Computed values

CaLa2Pt9 (R-3m) by r2SCAN -> formation energy -0.9 eV per atom
Ce2Al3Ge4 (Cmce, no. 64) by r2SCAN -> magnetization M 0.2 μB per atom
Li7SbO6 (P1, no. 1) by r2SCAN -> electron DOS effective mass 0.68 m_e, effective density of states in the conduction band at 300 K 1.4e+19 cm^-3, CB1–CB2 separation 3.42 eV, effective mass (holes) 8.2 m_e, hole density-of-states effective mass 17 m_e, effective density of states in the valence band at 300 K 1.7e+21 cm^-3
YAg4Al2 (I4/mmm, no. 139) by r2SCAN -> abs. cross section per particle volume (small sphere in water, 400–700 nm) 14 μm²/μm³, abs. cross section per particle volume (small sphere in water, 700–1350 nm) 5.7 μm²/μm³
Hg3ZrS2F6 (P-3m1, no. 164) by r2SCAN -> minimum zirconium–fluorine bond distance d_min 2.02 Å, minimum mercury–sulfur bond distance d_min 2.39 Å
BiPaS4 (P2/m, no. 10) by r2SCAN+rVV10 -> zz component of the Bi electric-field-gradient tensor in its principal axis system 9.87 ×10²¹ V/m², asymmetry parameter η of the Bi EFG tensor 0.03, magnitude of e²qQ/h at the Bi site 101 MHz, highest zero-field quadrupole resonance frequency of the Bi nuclei 16.8 MHz, zz component of the Pa electric-field-gradient tensor in its principal axis system 25.6 ×10²¹ V/m², asymmetry parameter η of the Pa EFG tensor 0.11
Ba2Au3Zn4Bi (P-4m2, no. 115) by r2SCAN -> mean atoms-in-molecules (AIM) charge on Ba 1.32 e, mean atoms-in-molecules (AIM) charge on Au -1.02 e, mean atoms-in-molecules (AIM) charge on Zn 0.20 e, mean atoms-in-molecules (AIM) charge on Bi -0.39 e
Mg2Rh6N (Fm-3m, no. 225) by r2SCAN -> modulus of rigidity 94.1 GPa, E-modulus 246 GPa, Poisson's ratio ν 0.31, ρ 9.32 g/cc, bulk modulus 210 GPa, universal anisotropy 0.32
Ba2NpVO6 (Fm-3m, no. 225) by r2SCAN -> formation energy -3.2 eV per atom
Y2Pt5Cu2Zn (P4/mbm, no. 127) by r2SCAN -> mean Bader basin volume V_Bader of Y 13.6 Å3, mean Bader basin volume V_Bader of Pt 20.7 Å3, mean Bader basin volume V_Bader of Cu 11.1 Å3, mean Bader basin volume V_Bader of Zn 12.5 Å3
Sr2PdIn3 (P63/mmc, no. 194) by r2SCAN (remark: metallic, and in good metals electrons carry most of the heat) -> Pugh's ratio B/G 1.74, longitudinal sound velocity 3.67 km/s, transverse wave speed cT 2.09 km/s, mean sound speed 2.32 km/s, Debye temperature 233 K, minimal lattice thermal conductivity (k_min) 0.50 W/m·K
Ti12ZnSn3 (Pmmm, no. 47) by r2SCAN -> magnetization M 0.1 μB per atom
MnPaSbO6 (P-31c, no. 163) by r2SCAN+U -> formation energy -2.5 eV per atom
SrLaRh5As2 (P4/mmm, no. 123) by r2SCAN (remark: metallic, and in good metals electrons carry most of the heat) -> Pugh's ratio B/G 1.79, longitudinal sound velocity 4.34 km/s, transverse wave speed cT 2.45 km/s, mean sound speed 2.73 km/s, Debye temperature 307 K, minimal lattice thermal conductivity (k_min) 0.74 W/m·K
beta-ZnCl2 (P21/c, no. 14) by r2SCAN+rVV10 shifted to the HSE06 gap -> photon energy at which the direct absorption coefficient reaches 1 μm⁻¹ 5.59 eV, calculated onset energy in excess of the band gap Eg 0.02 eV, photon energy at which the direct absorption coefficient reaches 10 μm⁻¹ 6.29 eV, linear absorption coefficient (direct transitions, 589 nm) 0.00 per μm, ideal solar cell efficiency for a 0.5 μm thick absorber with direct absorption only 0.0 %
Rb2KNpO5 (Immm, no. 71) by r2SCAN shifted to the HSE06 gap -> RI (long-wavelength limit) 1.83, high-frequency dielectric constant ε∞ 3.36, refractive index at 589 nm 1.89, long-wavelength refractive-index anisotropy 0.037, Δn at 589 nm 0.023, Abbe number (νd) 20